Simulation summary

harmonic transition-state theory on r2SCAN+rVV10//rev-vdW-DF2 run on reaction SiH2Cl2* → SiH2Cl* + Cl* on Ni-terminated δ-Ni2Si(100) (axes b < a < c) precovered with 5.7 CO per nm², 1.05 nm² cell (remark: the same calculation in rev-vdW-DF2 missed its lab check on clean surfaces' barriers; the barrier may be too high, as the path starts above the reactants' lowest state; the saddle has no imaginary mode on a rigid slab; the layer rearranges into a higher form than its reference, and a lower one may exist; the barrier may be too low, as DFT didn't follow the whole path) finished: log10(reaction probability per collision from the gas) at 300 °C, site blocking by the layer ignored = -0.6
HSE06 on r2SCAN geometries run on amorphous In-Ga-Zn oxide (In:Ga:Zn = 2:1:3), O atom (bonded to 1 In, 1 Ga and 1 Zn at 1.83 to 2.08 Å), defect-free, quenched sample 3 (remark: such values missed their lab check; a learned potential made the glass) finished: C_Q (e²qQ/h) of ¹⁷O = 3.52 MHz
rev-vdW-DF2//r2SCAN+rVV10 run on clean (11-20) surface of GaN, reaction AsH3(g) → AsH2* + H* (dissociative adsorption; AsH2 goes to the Ga atom and H to the N atom) at two bonded surface atoms (bare Ga and bare N), 1.14 nm² cell (remark: not checked against measurements) finished: adsorption energy E_ads of the reactant (negative = exothermic) = -0.72 eV, relative energy of the product (non-interacting reactants taken as zero) = -1.60 eV
r2SCAN with HSE06 band edges run on rhombohedral LaAlO3, Au in an interstitial position (Au_i) (remark: a lower state may be missing; spin-orbit coupling matters here, and is left out; less sure for a partly filled d or f shell; r2SCAN misplaces the host's 4f levels; a charge may not be stable; the host's gap may be too narrow) finished: E(+2/+1) - E_VBM = 2.19 eV, E_CBM - E(+2/+1) = 3.13 eV
r²SCAN run on P atom inserted into amorphous Ru46W28N26, relaxed from the largest voids, mean over sites (remark: a learned potential made the glass) finished: electrons lost by P at the lowest-barrier hop's transition state (Bader analysis) = -0.02 e, Bader volume of P at the saddle point of the lowest-barrier hop = 13.8 Å³, atomic magnetic moment of P at the saddle of the minimum-barrier hop = 0 μB, nearest-neighbour distance of P at the saddle point of the lowest-barrier hop = 2.12 angstrom
PBEsol ΔSCF on r2SCAN+rVV10 geometries run on hydroxylated m-HfO2(-111) with 2.3 terminal OH, 2.3 bridging OH and 2.3 H2O per nm², C atom (bonded to 2 H, C and S) of intact adsorbed EtSH, coverage 0.76 per nm² (remark: its lab check passed, but had no case like this) finished: BE(C 1s) relative to E_vac of the surface prior to adsorption (single-line experimental calibration) = 290.54 eV
r2SCAN ΔSCF run on amorphous Ga-Zn oxide (Ga:Zn = 1:1), Zn atom (neighbours O at 1.93, 1.97, 2.23 and 2.35 Å; H at 1.66 Å; nearest metal Ga at 2.76 Å; 1.66 Å from the defect) at interstitial H (charge -1; as H on metal; nearest metals Zn at 1.7 Å, Ga at 1.8 Å, Zn at 2.6 Å, Ga at 2.7 Å and Zn at 2.7 Å) (remark: not checked against measurements; a learned potential made the glass; usually not the lowest form at this charge; without the cell's charged background, about 0.2 eV higher per unit of positive charge) finished: E_B(Zn 2p) − ⟨E_B(Zn 2p, defect-free film)⟩ = -0.11 eV
RPBE run on Bi at the coincidence interface of Cu(111) with Ti(0001), one solute atom per 0.66 nm², matched at 4:3 surface cells, rotated by 30°, Ti strained by -0.6% and -0.6% (remark: the same calculation in r2SCAN missed its lab check; an idealized interface, with no sites tried inside the Ti; the conductor would break within itself first) finished: Rice-Wang ΔW_sep per solute, solute retained on the cleaved Ti surface (< 0 embrittling) = -2.49 eV
ωB97X-D3(BJ) run on transition state of the gas-phase ligand metathesis of HfF4 with SiCl(CH3)3 yielding HfClF3 and SiF(CH3)3, singlet path finished: r_Si–F (forming bond) = 1.95 angstrom, Mayer bond order between the bond-forming Si and F atoms = 0.45
GGA-PBEsol run on NiAl [Pm-3m], randomly distributed substitutional Ar on Al sites, 2.8 per 100 lattice sites, or 6% of the Al sites (remark: many defects may have changed form on relaxing) finished: ρ = 5.95 g/cm3, volumetric strain with respect to the ideal crystal with an equal number of sites (error bar of at least 0.5 percentage points) = 3.3 %
r2SCAN on r2SCAN+rVV10 geometries run on hydroxylated wurtzite ZnO(0001), with 5.6 bridging OH per nm², B atom (in B2H6; bonded to 3 H, and to O of the surface) of reacted B2H6 (rearranged), coverage 0.92 per nm² (remark: the slab has an unscreened polarization field; other products may be lower) finished: initial-state Bader charge of B (no core hole) = 1.98 e, Bader charge of B with the core hole (hole charge included) = 0.65 e, Bader electrons gained by the adsorbate upon core-hole creation (overestimates the charge transfer) = 0.53
r2SCAN+rVV10//rev-vdW-DF2 run on the reaction RuF5* → RuF4* + F* on Ru(0001) precovered with 5.9 CH3 per nm², 1.02 nm² cell (remark: the same calculation in rev-vdW-DF2 missed its lab check on clean surfaces' barriers) finished: activation barrier relative to the adsorbed reactant = 0.85 eV, transition-state energy relative to the gas-phase reactant = -3.84 eV, change in transition-state energy from the clean surface, with both energies relative to the gas = 0.67 eV